crystal & space group & functional & result \\
\hline
Al₄Fe₂Sc & I4/mmm, tetragonal & r2SCAN meta-GGA & average Bader volume of Sc 11.7 Å^3; average Bader volume of Fe 16.7 Å^3; average Bader volume of Al 14.7 Å^3 \\
Y2Ir2ZnAl & Ibam & r2SCAN meta-GGA & average Bader volume of Y 15.5 Å^3; average Bader volume of Ir 32.1 Å^3; average Bader volume of Zn 13.8 Å^3; average Bader volume of Al 6.8 Å^3 \\
pyrochlore Zr₂Ce₂O₇ & - & r2SCAN+U & average Bader volume of Ce 17.6 Å^3; average Bader volume of Zr 10.1 Å^3; average Bader volume of O 14.3 Å^3 \\
Cu3Mo2O8(OH)2 & P-1 & r2SCAN+U & average Bader volume of Cu 9.3 Å^3; average Bader volume of Mo 11.1 Å^3; average Bader volume of O 15.3 Å^3; average Bader volume of H 2.1 Å^3 \\
Sn₃As₂P & I4/mmm, tetragonal & r2SCAN meta-GGA & average Bader volume of Sn 21.2 Å^3; average Bader volume of As 25.2 Å^3; average Bader volume of P 24.3 Å^3 \\
YC₂ & C2/m, monoclinic & r2SCAN meta-GGA & average Bader volume of Y 14.1 Å^3; average Bader volume of C 12.7 Å^3 \\
Sn₃BiSe₆ & P2₁/m, monoclinic & r2SCAN+rVV10 & average Bader volume of Bi 23.6 Å^3; average Bader volume of Sn 21.1 Å^3; average Bader volume of Se 31.5 Å^3 \\
V₃Ga₂O₈ & C2/c, monoclinic & r2SCAN+U & average Bader volume of Ga 8.7 Å^3; average Bader volume of V 7.5 Å^3; average Bader volume of O 12.5 Å^3 \\
Bi₂Sr₅Sb₂ & Cmce, orthorhombic & r2SCAN+rVV10 & average Bader volume of Sr 22.1 Å^3; average Bader volume of Bi 57.8 Å^3; average Bader volume of Sb 49.6 Å^3 \\
TaIr4Al3 & P4/mmm & r2SCAN meta-GGA & average Bader volume of Ta 13.0 Å^3; average Bader volume of Ir 21.7 Å^3; average Bader volume of Al 4.1 Å^3 \\
Al₂ZnCu₉ & P4/mmm, tetragonal & r2SCAN meta-GGA & average Bader volume of Cu 13.1 Å^3; average Bader volume of Zn 11.7 Å^3; average Bader volume of Al 7.2 Å^3 \\
Ga₂Au₆Y & C2/m, monoclinic & r2SCAN meta-GGA & average Bader volume of Y 15.0 Å^3; average Bader volume of Au 21.6 Å^3; average Bader volume of Ga 14.0 Å^3 \\
VCl5 & P-1 & r2SCAN+rVV10 & average Bader volume of V 7.8 Å^3; average Bader volume of Cl 26.6 Å^3 \\
Zn₄Ca₈Ge₅Si₃O₂₈ & P1, triclinic & r2SCAN meta-GGA & average Bader volume of Ca 12.2 Å^3; average Bader volume of Zn 10.2 Å^3; average Bader volume of Ge 7.9 Å^3; average Bader volume of Si 2.8 Å^3; average Bader volume of O 15.3 Å^3 \\
C₄H₁₂N₄O₆ & C2/c, monoclinic & r2SCAN+rVV10 & average Bader volume of C 7.9 Å^3; average Bader volume of H 4.8 Å^3; average Bader volume of O 15.5 Å^3; average Bader volume of N 7.8 Å^3 \\
CaRhGe2 & Immm & r2SCAN meta-GGA & average Bader volume of Ca 13.4 Å^3; average Bader volume of Rh 21.6 Å^3; average Bader volume of Ge 21.0 Å^3 \\
Au₃IrY₄ & P4/mmm, tetragonal & r2SCAN meta-GGA & average Bader volume of Y 15.1 Å^3; average Bader volume of Ir 28.7 Å^3; average Bader volume of Au 29.6 Å^3 \\
Ga₅Cu₂Ti₄ & P2/m, monoclinic & r2SCAN meta-GGA & average Bader volume of Ti 11.3 Å^3; average Bader volume of Cu 15.2 Å^3; average Bader volume of Ga 17.9 Å^3 \\
Ag₃Pd₂Sc₃ & P6̄2m, hexagonal & r2SCAN meta-GGA & average Bader volume of Sc 11.2 Å^3; average Bader volume of Pd 23.3 Å^3; average Bader volume of Ag 23.3 Å^3 \\
ordered GeSe₀.₇₅S₀.₂₅ & Pmn2₁, orthorhombic & r2SCAN meta-GGA & average Bader volume of Ge 19.1 Å^3; average Bader volume of Se 27.6 Å^3; average Bader volume of S 25.6 Å^3 \\
Ca4RhAg & C2/c & r2SCAN meta-GGA & average Bader volume of Ca 19.2 Å^3; average Bader volume of Rh 42.4 Å^3; average Bader volume of Ag 56.0 Å^3 \\
ZrMnCs₂Se₄ & Fddd, orthorhombic & r2SCAN+rVV10 & average Bader volume of Cs 40.9 Å^3; average Bader volume of Mn 15.2 Å^3; average Bader volume of Zr 15.7 Å^3; average Bader volume of Se 43.5 Å^3 \\
YS₂H & P2₁/m, monoclinic & r2SCAN meta-GGA & average Bader volume of Y 14.7 Å^3; average Bader volume of H 5.8 Å^3; average Bader volume of S 28.1 Å^3 \\
TlLiRb₂Br₅ & Cmc2₁, orthorhombic & r2SCAN+rVV10 & average Bader volume of Rb 28.0 Å^3; average Bader volume of Li 4.1 Å^3; average Bader volume of Tl 25.2 Å^3; average Bader volume of Br 41.7 Å^3 \\